Q: What does HSE03 give for a free-standing 2D crystal of Bi2STe2?
A: The calculated VBM–CBM gap is 1.46 eV.